Calculated properties

- tetragonal Al4Ca in I4/mmm, tetragonal, (V_{Al}–N_{i}) defect complex, vacancy on the 4e Al site, in a hole beside the vacant site: RPBE (remark: not checked against measurements) formation energy relative to that of N's most stable site (extreme Al-rich limit, where a native defect costs no energy) 0.55 eV, formation energy relative to that of N's most stable site (extreme Ca-rich limit, where a native defect costs no energy) 0.00 eV, formation energy relative to that of N's most stable site (chemical potentials midway between their two extremes) 0.23 eV